Task: estimate the r²SCAN result for CoPt3 in P4/mmm (remark: metallic, and in good metals electrons carry most of the heat).
Answer: ratio of bulk to shear moduli (K/G) 2.61, speed of longitudinal sound waves 4.52 km/s, sound velocity vT (shear mode) 2.28 km/s, average speed of sound 2.55 km/s, θD 313 K and minimum lattice thermal conductivity 0.86 W/m-K

Task: estimate the r²SCAN result for Nb4Al2CN in P-3m1, no. 164.
Answer: bulk resistivity times mean free path along the axis where the product is largest 81.1 ×10⁻¹⁶ Ω m²

Task: estimate the r²SCAN result for Y2Sc2O in P4/mmm, no. 123.
Answer: mean Bader atomic volume of yttrium 22.3 Å3, mean Bader atomic volume of scandium 25.7 Å3 and mean Bader atomic volume of oxygen 13.4 Å3

Q: What does r2SCAN+U give for Ba4NiTc2O12 in R-3m, no. 166?
A: The volume per atom is 13.6 Å3/atom.

Task: estimate the r²SCAN result for Y3IrGa5 in P-62m.
Answer: bulk resistivity times mean free path along the axis where the product is largest 28.8 ×10⁻¹⁶ Ω m²

Task: estimate the r²SCAN result for TiTa3 in P4/mmm, no. 123.
Answer: titanium 3d density of states at the Fermi energy per eV per titanium atom 1.34 and tantalum 5d density of states at the Fermi energy per eV per tantalum atom 1.01

Q: What does r²SCAN give for Cu3RuO6 in R-3?
A: The C15 is -9.6 GPa.

Q: What does r²SCAN give for La12Ni6Au in Im-3, no. 204?
A: The volume per atom is 27.1 Å3/atom.

Q: What does r²SCAN give for GdMn2Ge2 in I4/mmm?
A: The first-neighbor distance r(Mn–Ge) is 2.52 angstrom and the first-neighbor distance r(Gd–Ge) is 3.15 angstrom.

Task: estimate the r²SCAN result for NiIrGaAl in P4mm.
Answer: electric field gradient Vzz at Ni -1.86 ×10²¹ V/m², (Vxx − Vyy)/Vzz at the Ni site 0.00, magnitude of CQ(Ni) 7.30 MHz, highest Ni NQR frequency 3.65 MHz, electric field gradient Vzz at Ga -1.97 ×10²¹ V/m² and (Vxx − Vyy)/Vzz at the Ga site 0.00

Q: What does r2SCAN+rVV10 give for Sm(NH2SO3)3·H2O in P-1, no. 2?
A: The mean Bader atomic volume of samarium is 14.6 Å3, the mean Bader atomic volume of nitrogen is 15.8 Å3, the mean Bader atomic volume of hydrogen is 2.8 Å3, the mean Bader atomic volume of sulfur is 3.8 Å3 and the mean Bader atomic volume of oxygen is 16.0 Å3.

Q: What does r²SCAN give for Ta4GaGe in P4/mcc, no. 124?
A: The absorption cross section per unit volume of a small sphere in water from 400 to 700 nm is 11 μm²/μm³ and the absorption cross section per unit volume of a small sphere in water from 700 to 1350 nm is 5.2 μm²/μm³.

Q: What does r2SCAN+rVV10 give for La3Au3Bi4 in I-43d, no. 220?
A: The CBM effective mass is 0.21 m_e.

Q: What does r²SCAN give for Y2Rh5SiB2 in P4/mbm, no. 127?
A: The electric field gradient Vzz at Y is -7.83 ×10²¹ V/m², the (Vxx − Vyy)/Vzz at the Y site is 1, the electric field gradient Vzz at Si is 2.75 ×10²¹ V/m², the (Vxx − Vyy)/Vzz at the Si site is 0.00, the electric field gradient Vzz at B is -0.37 ×10²¹ V/m² and the (Vxx − Vyy)/Vzz at the B site is 0.05.

Q: What does r2SCAN+rVV10 give for Li2ThBr6 in P-31m, no. 162?
A: The calculated energy band gap is 4.40 eV.

Q: What does r²SCAN give for Na2Ra4W2O11 in Amm2?
A: The volume per atom is 16.4 Å3/atom.

Task: estimate the r²SCAN result for TlAlO2 in R32.
Answer: energy above the hull (EAH) 0.0 meV per atom, cohesive energy Ec 5.17 eV atom⁻¹, ρ_calc 7.36 g/cm3 and formation energy per atom including spin-orbit coupling -2.289 eV atom⁻¹

Q: What does r2SCAN shifted to the HSE06 gap give for Li4TbY3S8 in R-3m?
A: The ordinary index no at 589 nm (E ⊥ c) is 2.47 and the RI at 589 nm (along c) is 2.36.

Task: estimate the r²SCAN result for CoRuP in Pnma.
Answer: electric field gradient Vzz at Co -0.80 ×10²¹ V/m², (Vxx − Vyy)/Vzz at the Co site 0.07, magnitude of CQ(Co) 8.14 MHz, highest Co NQR frequency 1.74 MHz, electric field gradient Vzz at Ru -4.41 ×10²¹ V/m² and (Vxx − Vyy)/Vzz at the Ru site 0.79

Task: estimate the r²SCAN result for Ca3Pd4Si4 in I-43m, no. 217.
Answer: first-neighbor distance r(Pd–Si) 2.30 angstrom and first-neighbor distance r(Ca–Si) 3.08 angstrom

Q: What does HSE give for La4IrTe3 in P2/c?
A: The calculated energy band gap is 0.00 eV.

Q: What does r²SCAN give for Cu2ZrTe2Se in C2/m, no. 12?
A: The E_form is -0.72 eV atom⁻¹.

Q: What does r²SCAN give for KPtO3 in R-3?
A: The volume per atom is 14.8 Å3/atom.

Task: estimate the r²SCAN result for Ba3InAlSi2 in Imm2.
Answer: mean Bader effective charge QB of Ba 1.18 e, mean Bader effective charge QB of In -0.75 e, mean Bader effective charge QB of Al 0.73 e and mean Bader effective charge QB of Si -1.76 e

Q: What does r2SCAN+rVV10 give for RbVTe2 in C2/c, no. 15?
A: The first-neighbor distance r(V–Te) is 2.60 angstrom and the first-neighbor distance r(Rb–Te) is 3.73 angstrom.

Q: What does r²SCAN give for Ba2MgPt4In3 in P-4m2?
A: The hyperbolic bandwidth is 0.00 eV and the mean imaginary dielectric constant ε₂ due to interband transitions at wavelengths of 800 to 2500 nm is 34.

Task: estimate the r²SCAN result for Sr3La3Zn2RuO12 in Cm, no. 8.
Answer: calculated energy band gap 0.79 eV

Task: estimate the r²SCAN result for TiNb3Mo4 in Pmmm, no. 47.
Answer: number of electrons in occupied 3d states per Ti atom 2.8, mean energy of the filled titanium 3d states measured from the Fermi level -1.35 eV, number of electrons in occupied 4d states per Nb atom 4.2, mean energy of the filled niobium 4d states measured from the Fermi level -2.07 eV, number of electrons in occupied 4d states per Mo atom 5.3 and mean energy of the filled molybdenum 4d states measured from the Fermi level -1.89 eV

Task: estimate the r²SCAN result for GdZn12 in I4/mmm, no. 139.
Answer: gadolinium 5d density of states at the Fermi energy per eV per gadolinium atom 0.54, gadolinium 4f density of states at the Fermi energy per eV per gadolinium atom 0.030 and zinc 3d density of states at the Fermi energy per eV per zinc atom 0.005

Q: What does r²SCAN give for EuIr2P2 in P3_221, no. 154?
A: The modulus of elasticity in shear is 54.6 GPa, the elastic modulus is 146 GPa, the Poisson's coefficient ν is 0.34, the ρ_calc is 10.9 g/cm3, the bulk modulus B is 149 GPa and the universal anisotropy index (5G_V/GR + KV/KR − 6) is 0.61.

Q: What does HSE give for Ag2PbAuBr8 in P2/m, no. 10?
A: The largest absolute integrated magnetization in any Br atomic sphere is 0.19 μ_B and the largest absolute integrated magnetization in any Ag atomic sphere is 0.14 μ_B.

Q: What does r²SCAN give for Mn2Rh3In in Cmmm, no. 65?
A: The number of electrons in occupied 5p states per In atom is 2.2 and the mean energy of the filled indium 5p states measured from the Fermi level is -3.68 eV.